{"compound": "lanthanum indium bismuth telluride LaIn2BiTe4", "space_group": "P2/m", "method": "HSE06 hybrid DFT", "remark": "doubtful: so small a gap may close between the k-points", "computed band-gap energy [eV]": 0.03}
{"compound": "Au2SiSe3", "space_group": "Cmc21", "method": "r2SCAN meta-GGA", "average electron effective mass [mₑ]": 0.44}
{"compound": "LuTeSe2O", "space_group": "P4/nmm", "method": "DFT (PBEsol)", "atomic volume [A^3/atom]": 21.2}
{"compound": "Ti3TaTl2C2", "space_group": "P3m1", "system": "at 6 GPa", "method": "DFT (PBEsol)", "DOS near EF (about ±0.2 eV) [states/eV per atom]": 0.352}
{"compound": "CrP2Se6", "space_group": "R3", "system": "-1.5% isotropic strain within the (0001) plane", "method": "GAM", "magnetization M [μ_B/atom]": 0.22}
{"compound": "manganese vanadium boride MnV5B8", "space_group": "C2", "system": "-1.5% isotropic strain within the (100) plane", "method": "HSE06 hybrid DFT", "DOS near EF (about ±0.4 eV) [states/eV per atom]": 0.236, "spin polarization near the Fermi level [%]": -0.06}
{"compound": "barium silver thallium selenide BaAg2TlSe4", "space_group": "I-42m", "method": "DFT (PBEsol)", "elastic stiffness coefficient c33 [GPa]": 46.35, "elastic stiffness coefficient c44 [GPa]": 14.20, "Hill-averaged Poisson ratio": 0.325, "polycrystalline P-wave velocity [km/s]": 3.207, "polycrystalline shear wave velocity [km/s]": 1.633, "Debye temperature derived from elastic moduli [K]": 182.4}
{"compound": "Sr2IrPt3Tl4", "space_group": "P-4m2", "method": "r²SCAN+SOC", "atomic volume [A^3/atom]": 23.8}
{"compound": "chalcopyrite copper gallium telluride", "method": "HSE06 hybrid DFT", "average electron effective mass [mₑ]": 0.10}
{"compound": "bismuth oxide fluoride", "space_group": "R-3m", "method": "HSE06 hybrid DFT", "computed Eg (direct) [eV]": 4.406, "experiment": "BiOF (P4/nmm): band gap = 3.4 eV"}
{"compound": "Hf5AlRh4", "space_group": "P4/mmm", "method": "r2SCAN meta-GGA", "E_form [eV per atom]": -0.77}
{"compound": "titanium tin platinum sulfide TiSn2Pt2S10", "space_group": "P3m1", "method": "r²SCAN+rVV10", "atomic volume [A^3/atom]": 20.6}